{"formula": "Sr3Ca3GeS8", "sg": "R-3m", "xc": "HSE", "theoretical band gap [eV]": 1.55}
{"formula": "HfV3C4", "sg": "Pmm2", "xc": "r²SCAN", "theoretical band gap [eV]": 0.00}
{"formula": "VZr2Se3S3", "sg": "P1", "xc": "rVV10", "theoretical band gap [eV]": 0.00}
{"formula": "AgCu2I4", "sg": "P-42m", "case": "-2.4% (001) biaxial strain", "xc": "HSE", "volume [Å³/atom]": 32.9}
{"formula": "MgPbCdZnTe4", "sg": "P2/m", "xc": "r²SCAN", "remark": "without LO-TO splitting", "highest zone-center phonon [cm-1]": 262}
{"formula": "ordered In0.8Ga0.2N", "sg": "Imm2", "xc": "r²SCAN", "lattice constant a [Å]": 3.453, "lattice constant b [Å]": 17.36, "lattice constant c [Å]": 4.897, "density [g/cm³]": 6.776, "mean distance to the nearest neighbour [Å]": 2.077}
{"formula": "Ga2AlN3", "sg": "I-4m2", "xc": "PET-OMAD-S (machine-learned potential)", "mean lattice thermal conductivity at 300 K [W/(m K)]": 103.5, "lattice thermal conductivity across the c axis at 300 K [W/(m K)]": 116.0, "mean lattice thermal conductivity at 300 K with a single isotope of each element [W/(m K)]": 112.1}
{"formula": "TiRu2AgAl2", "sg": "Cmmm", "xc": "HSE", "formation energy [eV/atom]": -0.60}
{"formula": "Zn3CdO2S2", "sg": "C2", "xc": "GGA-PBEsol", "lowest optical phonon at the zone centre (negative if imaginary) [cm⁻¹]": 77.89}
{"formula": "Al2S2Te", "sg": "I41md", "xc": "GGA-PBEsol", "remark": "without LO-TO splitting", "highest zone-center phonon [cm-1]": 474}
{"formula": "AgBiSeF2", "sg": "Cmcm", "xc": "PBE0+SOC", "highest zone-centre vibration of the computed cell [cm⁻¹]": 371.6}
{"formula": "Sn2GeSi5", "sg": "Pm", "xc": "r²SCAN", "volume [Å³/atom]": 23.9}
{"formula": "ordered In0.25Ga0.75As0.5Sb0.5", "sg": "Amm2", "case": "pressure: 6 GPa", "xc": "HSE", "volume [Å³/atom]": 25.1}
{"formula": "SrPdP", "sg": "I41md", "case": "-1% axial strain in the [100] direction", "xc": "HSE", "volume [Å³/atom]": 21.5}
{"formula": "ordered GaP0.25As0.5Sb0.25", "sg": "Pmm2", "xc": "GFN1-xTB (tight binding)", "volume [Å³/atom]": 24.7}
{"formula": "MgY2SiO6", "sg": "I4/m", "xc": "MACE-MPA-0 (machine-learned potential)", "volume [Å³/atom]": 10.5}
{"formula": "PtAu2Zn", "sg": "Cmm2", "xc": "HSE", "theoretical band gap [eV]": 0.00}
{"formula": "ordered Al0.5In0.5OCl", "sg": "Pmm2", "xc": "rVV10", "formation energy [eV/atom]": -1.95}
{"formula": "HfIr2Cu", "sg": "I4/mmm", "xc": "r²SCAN", "resistivity at 300 K [μΩ cm]": 26.3}
{"formula": "HfZr2TiN4", "sg": "Pmmm", "xc": "PBEsol+DMFT", "largest lasting moment of a d shell in the paramagnet [μB]": 0.169, "largest instantaneous moment of a d shell [μB]": 1.467, "mass enhancement of the quasiparticles": 1.121}
{"formula": "ErCoCu", "sg": "Imma", "xc": "PBEsol+DMFT", "largest lasting moment of a d shell in the paramagnet [μB]": 0.343, "largest instantaneous moment of a d shell [μB]": 1.468, "mass enhancement of the quasiparticles": 1.460}
{"formula": "WTiN", "sg": "C2/m", "xc": "GGA-PBEsol", "remark": "without LO-TO splitting", "highest zone-center phonon [cm-1]": 651}
{"formula": "CrFeCoGaC", "sg": "Pmmm", "xc": "HSE", "remark": "doubtful", "energy of mixing from CrCo2GaC and CrFe2GaC in the P4/mmm structure [meV/atom]": -7.610}
{"formula": "ordered Mg0.5Cd0.5GeP2", "sg": "I-4", "xc": "GGA-PBEsol", "volume [Å³/atom]": 22.0}